* Cu (Fm-3m), randomly placed Mg atoms on Cu sites, 12.0 per 100 lattice sites: GGA-PBEsol DOS at E_F 0.29 states/(eV atom)
* OsAl (No. 221), unsupported 1.48-nm-thick nanosheet with (110) faces, made, 7-atomic-layer-thick film: RPBE on rescaled r²SCAN geometries DOS at E_F 0.863 states/(eV atom)